Calculated properties

Task: estimate the r2SCAN meta-GGA result for α-Zn3V2O8 (evaluated at temperature T = 300 K).
Answer: phononic part of the thermal conductivity 3.3 W/(m K), lattice thermal conductivity κ_pure of isotopically pure material 3.3 W/(m K), lattice thermal conductivity κL for 100 nm grains 2.4 W/(m K), lattice thermal diffusivity 1.2 mm²/s, constant-volume heat capacity 2.83 MJ/(m³ K) and heat-capacity-weighted phonon–phonon linewidth in per cent of frequency 3.9

Q: What does r2SCAN meta-GGA give for rhombohedral Sr3ScRhO6 (R-3c, no. 167) (evaluated at temperature T = 600 K)?
A: The phononic part of the thermal conductivity for heat flow along the crystallographic a axis is 2.7 W/(m K), the b-axis lattice thermal conductivity is 2.7 W/(m K) and the κL,c is 5.1 W/(m K).

Task: estimate the r²SCAN+U result for CuFeAlO4 (P21) (at 600 K).
Answer: phononic part of the thermal conductivity 3.8 W/(m K), lattice thermal conductivity κ_pure of isotopically pure material 3.8 W/(m K), lattice thermal conductivity κL for 100 nm grains 2.9 W/(m K), lattice thermal diffusivity 0.99 mm²/s, constant-volume heat capacity 3.84 MJ/(m³ K) and heat-capacity-weighted phonon–phonon linewidth in per cent of frequency 4.9

Q: What does r2SCAN meta-GGA give for rhombohedral Gd7O12 (R-3, no. 148) (evaluated at temperature T = 300 K) (remark: metallic, and in good metals electrons carry most of the heat; the lattice part leaves out scattering by electrons, so may be too high)?
A: The phononic part of the thermal conductivity is 3.2 W/(m K), the lattice thermal conductivity κ_pure of isotopically pure material is 3.2 W/(m K), the lattice thermal conductivity κL for 100 nm grains is 2.4 W/(m K), the lattice thermal diffusivity is 1.3 mm²/s, the constant-volume heat capacity is 2.42 MJ/(m³ K) and the heat-capacity-weighted phonon–phonon linewidth in per cent of frequency is 2.9.

Q: What does r2SCAN meta-GGA give for BaLa2O4 (Fd-3m) (at 600 K)?
A: The phononic part of the thermal conductivity is 3.5 W/(m K), the lattice thermal conductivity κ_pure of isotopically pure material is 3.5 W/(m K), the lattice thermal conductivity κL for 100 nm grains is 2.4 W/(m K), the lattice thermal diffusivity is 1.8 mm²/s, the constant-volume heat capacity is 1.94 MJ/(m³ K) and the heat-capacity-weighted phonon–phonon linewidth in per cent of frequency is 6.6.

Task: estimate the r²SCAN+rVV10 result for Ba2MnS3 (Pnma) (at 600 K).
Answer: phononic part of the thermal conductivity for heat flow along the crystallographic a axis 1.1 W/(m K), b-axis lattice thermal conductivity 1.6 W/(m K) and κL,c 1.0 W/(m K)

Task: estimate the r²SCAN+U result for orthorhombic BaGdFe2O5 (Pmma, no. 51) (evaluated at temperature T = 300 K).
Answer: phononic part of the thermal conductivity for heat flow along the crystallographic a axis 3.3 W/(m K), b-axis lattice thermal conductivity 4.4 W/(m K) and κL,c 2.9 W/(m K)

Q: What does r²SCAN+rVV10 give for monoclinic CsAuSe3 (C2/c, no. 15) (evaluated at temperature T = 300 K)?
A: The phononic part of the thermal conductivity for heat flow along the crystallographic a axis is 0.82 W/(m K), the b-axis lattice thermal conductivity is 0.36 W/(m K) and the κL,c is 0.62 W/(m K).